Computed values

1. ScPdGe (space group P-62m, No. 189): anisotropic Eliashberg theory in r²SCAN superconducting temperature by anisotropic Eliashberg theory in r2SCAN, with any correction for spin-orbit coupling 2.9 K
2. Sc2RuIr (space group Fm-3m): r2SCAN density 9.71 g/cm³, energy above competing phases -11 meV/atom, cohesive energy 6.26 eV/atom, states at Fermi level 0.46 per eV per atom
3. InGeTe3 (space group P-31m, No. 162): r²SCAN's bands fitted to HSE06's (with spin-orbit coupling) band gap of the bands used, in HSE06 with spin-orbit coupling 0.78 eV
4. La3In7 (space group Cmmm): r2SCAN redness a* less yellowness b* -5.0
5. Sr2HfO4(001) surface (space group P4_2/ncm, No. 138): r2SCAN ionization energy 4.35 eV
6. cadmium indium selenide (CdIn2Se4) (space group I-42m, No. 121): phonons at Γ and the response to a field (r²SCAN+rVV10) static permittivity, as AMSET was given it 10.3, polar phonon's effective energy 22 meV
7. brownmillerite barium indium oxide: a calculation of effective masses (r²SCAN on HSE06's structure, without spin-orbit coupling) mean hole mass 0.75 mₑ, hole mass in the lightest direction 0.43 mₑ, density-of-states mass of the holes 1.86 mₑ, holes' distance to the next band at their edge 0.59 eV, holes' least distance to the next band, among the states near their edge 0.51 eV, distance from the holes' edge to the other spin's 0.00 eV
8. CuMgInTe3 (space group C222_1, No. 20): r2SCAN static dielectric constant 10.9
9. Fe2CuGe2(012) surface (space group Pmma, No. 51): r2SCAN work function 4.67 eV
10. Be3N2 (space group P63/mmc): r²SCANh formation energy -1.20 eV/atom; vs observed: formation enthalpy = -136.5 kcal/mol (β, hexagonal, 298 K)
11. Cu2InGaTe4 (space group I-4): Boltzmann equation in r²SCAN+rVV10 share of the lattice thermal conductivity that is tunnelling between modes at 300 K by the Boltzmann equation in r2SCAN 1.06 %, ratio of the best direction's lattice thermal conductivity to the worst's at 300 K by the Boltzmann equation in r2SCAN 1.07, lattice thermal conductivity in its worst direction at 300 K by the Boltzmann equation in r2SCAN 8.17 W/(m K), mean width of the phonons, as a share of their frequency, in r2SCAN with dispersion forces at 300 K 1.2 %, mean lattice thermal conductivity at 300 K by the Boltzmann equation in r2SCAN 8.56 W/(m K)
12. Pd4InGe (space group Pmc2_1, No. 26): r2SCAN shear modulus 45 GPa, Young's modulus 123 GPa
13. dicesium manganese tetrachloride (Cs2MnCl4) (space group I4/mmm, No. 139): r²SCAN+U+rVV10 shear modulus 8 GPa, Young's modulus 22 GPa
14. Ca2C (space group P4/mmm, No. 123): r2SCAN density 1.80 g/cm³, energy above competing phases 87 meV/atom, cohesive energy 4.00 eV/atom, states at Fermi level 0.85 per eV per atom
15. ordered Mg0.75Cd0.25Se (space group P-43m, No. 215): AMSET without the carriers' screening of phonons (r²SCAN's bands fitted to HSE06's, with spin-orbit coupling) share of polar phonons in the pure crystal's scattering of holes at 600 K 90 %, ratio of the best axis's peak power factor with holes at 600 K by AMSET to the worst axis's at that doping 1.0, peak power factor with holes at 600 K by AMSET along the best axis 7.6 μW/(cm K²), conductivity with 10¹⁹ holes per cm³ at 600 K by AMSET 6 S/cm, mobility with 10¹⁹ holes per cm³ at 600 K by AMSET 4 cm²/(V s)
16. ordered Hf0.25Zr0.75O2 (space group P1, No. 1): Boltzmann equation in r²SCAN share of the lattice thermal conductivity that is tunnelling between modes at 300 K by the Boltzmann equation in r2SCAN 5.62 %, ratio of the best direction's lattice thermal conductivity to the worst's at 300 K by the Boltzmann equation in r2SCAN 1.15, lattice thermal conductivity in its worst direction at 300 K by the Boltzmann equation in r2SCAN 7.69 W/(m K), mean width of the phonons, as a share of their frequency, in r2SCAN at 300 K 1.8 %, mean lattice thermal conductivity in r2SCAN at 300 K 8.12 W/(m K)